Calculated properties

| Compound | Space group | Case | Method | Remark | Result |
|---|---|---|---|---|---|
| triclinic C14H12CuN6O2S2 | P-1 | - | r²SCAN+rVV10 shifted to the HSE06 gap | - | onset of direct absorption at 10 per μm 3.78 eV |
| triclinic Ag1 F6 Ge1 | P-1 | - | r2SCAN | - | rms displacement at 298 K (Ag, a) 0.109 Å; rms displacement at 298 K (Ag, b) 0.116 Å; rms displacement at 298 K (Ag, c) 0.103 Å; rms displacement at 298 K (Ge, a) 0.099 Å; rms displacement at 298 K (Ge, b) 0.107 Å; rms displacement at 298 K (Ge, c) 0.095 Å |
| In0.3125Ga0.6875As0.375Sb0.625/In0.8125Ga0.1875As0.375Sb0.625 heterostructure on AlSb(110) | - | - | HSE06+SOC | - | electron barrier from the first layer into the second 0.069 eV; theoretical second layer's gap 0.121 eV |
| SrBiAuSe3 | P21/m | - | r²SCAN+rVV10 | - | field gradient Vzz (Au) 31.7 ×10²¹ V/m²; field gradient's asymmetry (Au) 0.34; quadrupole coupling size (Au) 419 MHz; highest NQR line (Au) 214 MHz |
| monoclinic Au1 Rh1 Sb4 | P21/c | - | r2SCAN | - | field gradient Vzz (Au) -3.16 ×10²¹ V/m²; field gradient's asymmetry (Au) 0.61; quadrupole coupling size (Au) 41.7 MHz; highest NQR line (Au) 22.1 MHz |
| trigonal Au2 Mg3 P4 Zn2 | P-3m1 | - | r2SCAN | - | field gradient Vzz (Au) 49.2 ×10²¹ V/m²; field gradient's asymmetry (Au) 0.00; quadrupole coupling size (Au) 651 MHz; highest NQR line (Au) 326 MHz |
| a-As–Te (23 at.% As and 77 at.% Te) | - | - | r2SCAN | - | static dielectric constant 25.244 |
| tetragonal Cr1 Ni9 Ti2 | P4/mmm | - | r²SCAN+SOC | - | magnetic anisotropy constant 0.063 MJ/m³; magnetic anisotropy energy 0.053 meV per magnetic atom |
| MnOF2 | P-1 | - | HSE06 | - | sizes of the largest moments within atomic spheres (Mn) 4.28 μB; sizes of the largest moments within atomic spheres (O) 0.56 μB |
| monoclinic Ag3 Cl7 Np1 | Cm | - | r²SCAN+rVV10 shifted to the HSE06 gap | - | refractive index at 589 nm (at 16° from c) 2.06 |
| hexagonal Ga3 Ir1 Sc2 | P63/mmc | - | r2SCAN | - | quadrupole coupling size (Ir) 211 MHz; highest NQR line (Ir) 106 MHz |
| tetragonal Ca1 O9 Ti4 | P4/n | hole carriers | r²SCAN+SOC | - | highest power factor over relaxation time (600 K) 24 ×10¹⁰ W/(m K² s) |
| BiMnO3 | Pnma | - | r²SCAN+U | - | hole mass (along a) 1.5 m_e; hole mass (along c) 2.8 m_e; hole mass (along b) 2.9 m_e |
| wolframite InTaO4 | - | Cr on the Ta site (Cr_Ta), optimal growth conditions for forming the defect | r²SCAN with HSE06 band edges | further charges may be stable | formation energy with Fermi level in mid gap 1.11 eV |
| SrLa4ON4 | I4/m | - | HSE06+SOC | - | undoped Seebeck coefficient with scattering by density of states (600 K) -966 μV/K; undoped Seebeck coefficient with scattering by density of states (900 K) -685 μV/K |
| monoclinic Au2 Cu4 Y3 | C2/m | 197Au Mössbauer parameters | r2SCAN | - | quadrupole splitting (Au) 3.32 mm/s; field gradient Vzz (Au) 31.1 ×10²¹ V/m²; field gradient's asymmetry (Au) 0.20 |
| CuAu-ordered GaAlN2 | P-4m2 | - | r2SCAN | - | rms displacement along one axis at 298 K (Ga) 0.056 Å; rms displacement along one axis at 298 K (Al) 0.056 Å; rms displacement along one axis at 298 K (N) 0.060 Å |
| Pnnm ruthenium diarsenide (101) covered by P-4m2 CdZnTe2 (001) [zincblende (100)] | - | - | r²SCAN+rVV10 with HSE06 band edges | this method missed its lab check | valence offset (film less substrate) -0.35 eV |
| gallium nitride/In0.125Al0.6875Ga0.1875N heterostructure on GaN(10−10) | - | - | HSE06+SOC | the electron barrier from the first layer into the second missed its lab check | theoretical second layer's gap 3.845 eV |
| amorphous niobium-oxygen (28.6 at.% Nb and 71.4 at.% O) | - | Ni interstitial defect (Ni_i) | HSE06 | this method failed its lab check; a learned potential made the glass; the carrier often lies away from the defect | standard deviation over sites of the transition level above valence band (+4/+3) 0.20 eV; standard deviation over sites of the transition level above valence band (+4/+2) 0.15 eV |
| orthorhombic Bi1 F8 Ra2 | Imm2 | - | r2SCAN | - | electrons per atom (filled shells, Bi 6s) 1.5; band centre from the valence band top (filled shells, Bi 6s) -7.93 eV; electrons per atom (filled shells, Bi 6p) 0.9; band centre from the valence band top (filled shells, Bi 6p) -4.54 eV; electrons per atom (filled shells, F 2p) 5.7; band centre from the valence band top (filled shells, F 2p) -2.54 eV |
| cubic Br6 Fr2 Mo1 Na1 | Fm-3m | - | r²SCAN+SOC | - | magnetic anisotropy constant 0.0017 MJ/m³; magnetic anisotropy energy 0.0035 meV per magnetic atom |
| triclinic Cl8 Cs1 Hg2 Mn1 | P-1 | - | r²SCAN+U+rVV10 | - | quadrupole coupling size (Hg) 503 MHz; highest NQR line (Hg) 253 MHz; field gradient Vzz (Mn) -1.10 ×10²¹ V/m²; field gradient's asymmetry (Mn) 0.42; quadrupole coupling size (Mn) 8.75 MHz; highest NQR line (Mn) 2.54 MHz |
| Mg2Rh5GaB2 | P4/mbm | - | r²SCAN+SOC | The undoped crystal's own electrons and holes change the coefficient by 10 μV/K or more up to 10²¹ per cm³ at 300 K, up to 10²¹ at 600 K and up to 10²¹ at 900 K, and the second set's often at heavier doping and lower temperature too. Those values hang on the overlap, and on giving electrons and holes the same relaxation time. r2SCAN can close a real gap | undoped Seebeck coefficient (a, 300 K) 5 μV/K; undoped Seebeck coefficient (a, 600 K) 9 μV/K |
| CaV2O4 | C2221 | - | r²SCAN+SOC | - | magnetic anisotropy constant 0.15 MJ/m³; magnetic anisotropy energy 0.035 meV per magnetic atom |
| amorphous aluminum-hafnium-oxygen (25 at.% Al, 12.5 at.% Hf and 62.5 at.% O) | - | Cr on the Al site (Cr_Al), mean of the individual site values | HSE06 | this method missed its lab check; a learned potential made the glass | vertical level above valence band (charge +3 to +2) 1.93 eV; vertical level below conduction band (charge +3 to +2) 3.76 eV |
| monoclinic Au1 Sc1 Zn11 | C2/m | - | r2SCAN | - | field gradient Vzz (Au) -5.54 ×10²¹ V/m²; field gradient's asymmetry (Au) 0.93 |
| orthorhombic Au1 Bi3 O6 | Cmc21 | 197Au Mössbauer parameters | r2SCAN | - | quadrupole splitting (Au) 2.06 mm/s; field gradient Vzz (Au) 19.2 ×10²¹ V/m²; field gradient's asymmetry (Au) 0.28 |
| rhombohedral LaAlO3 | R-3c | Sr on La's site | HSE06 | shallow levels aren't counted | highest stable charge 1 e; lowest stable charge -1 e |
| orthorhombic B4 Rh8 Zn5 | Cmmm | electrons in the conduction band | r²SCAN+SOC | The undoped crystal's own electrons and holes change the coefficient by 10 μV/K or more up to 10²¹ per cm³ at 300 K, up to 10²¹ at 600 K and up to 10²¹ at 900 K, and the second set's often at heavier doping and lower temperature too. Those values, of which some even have their sign reversed, hang on the overlap, and on giving electrons and holes the same relaxation time. r2SCAN can close a real gap | Seebeck coefficient at 300 K (doping 1e+20 per cm³) 3 μV/K |
| trigonal As1 Ba1 O6 Pd1 | P312 | - | HSE06 | - | theoretical band gap 0.28 eV |
| hexagonal Au1 Ba1 Sb1 | P-6m2 | - | r²SCAN+rVV10 | - | field gradient Vzz (Au) 44.6 ×10²¹ V/m²; field gradient's asymmetry (Au) 0.00 |